First-principles data

compound & space group & case & functional & result \\
\hline
V2MoN3 & P-62m & (11-20) surface & r²SCAN & surface energy per unit area 2.8 J m⁻² \\
La$_2$Pd$_5$Au$_{12}$ & R-3m & - & linear response in r2SCAN & λ$_{ep}$ 0.31 \\